Simulation summary

ThIr$_{2}$Si$_{2}$ (P4/nmm)
functional: r2SCAN meta-GGA
remark: without LO-TO splitting
highest-frequency Γ mode without LO–TO splitting: 434 cm-1

Ag$_{2}$InGaSe$_{4}$ (I$\bar{4}$), biaxially strained by -1.2% in the (110) plane
functional: DFT (PBEsol)
energy relative to the unstrained structure: 2.027 meV atom⁻¹
⟨σ$_{∥}$⟩ (tension positive): -0.999 GPa

W$_{3}$Ni (Pm$\bar{3}$m)
functional: DFT (PBEsol)
remark: doubtful
G$_{Hill}$: 90.28 GPa
polycrystalline Young's modulus (Hill): 245.9 GPa
elastic constant C$_{11}$: 345.8 GPa
elastic constant C$_{12}$: 272.8 GPa
VRH Poisson's ratio: 0.362
longitudinal sound velocity v$_{l}$ (polycrystalline): 4.875 km s⁻¹

ScNaF$_{4}$ (R$\bar{3}$m)
functional: SevenNet-0 (machine-learned potential)
elastic constant C$_{44}$: 33.45 GPa

ordered W$_{0.8}$Mo$_{0.2}$ (C2/m), under biaxial strain of +2.4% in the (100) plane, other dimensions fixed
functional: PET-OMat-S (machine-learned potential)
energy relative to the unstrained structure: 35.80 meV atom⁻¹
⟨σ$_{∥}$⟩ (tension positive): 14.04 GPa

Ta$_{3}$Nb$_{3}$C$_{2}$As$_{4}$ (P$\bar{3}$m1)
functional: MACE-MPA-0 (machine-learned potential)
atomic volume: 15.5 Å^3/atom

TaVO$_{5}$ (P2$_{1}$/m), -3% uniaxial strain parallel to [100]
functional: r2SCAN meta-GGA
cell parameter a: 3.799 Å
lattice parameter b: 3.735 Å
c-axis lattice parameter: 12.46 Å
calculated density: 5.858 g/cc
mean distance to the closest neighbouring atom: 1.810 Å
shortest Ta nearest-neighbour distance: 1.899 Å

Co$_{2}$ZrSi$_{6}$ (P$\bar{3}$m1), biaxially strained by +1% in the (11$\bar{2}$0) plane
functional: DFT (PBE)
cell parameter a: 3.709 Å
c-axis lattice parameter: 11.36 Å
calculated density: 4.678 g/cc
mean distance to the closest neighbouring atom: 2.353 Å
shortest Zr nearest-neighbour distance: 2.765 Å
distance from zirconium to the furthest atom in its first coordination sphere: 3.064 Å

Zn$_{10}$SSe$_{8}$Te (Cm)
functional: DFT (PBEsol)
computed lowest direct bandgap: 0.902 eV

B2 RuAl (Pm-3m)
functional: r2SCAN meta-GGA
remark: without LO-TO splitting
highest-frequency Γ mode without LO–TO splitting: 325 cm-1

VCoSi (Pnma), applied [001]–[010] shear of +2.25%
functional: r2SCAN+rVV10
density of electronic states g(E) within roughly 0.4 eV on either side of the Fermi level: 0.619 states/eV per atom

Lu$_{2}$BiAlO$_{6}$ (I4/m)
functional: DFT (PBEsol)
calculated density: 9.038 g/cc
mean distance to the closest neighbouring atom: 1.994 Å
cell parameter a: 5.634 Å
c-axis lattice parameter: 7.894 Å
mean Bi-site bond distance (CN = 6): 2.272 Å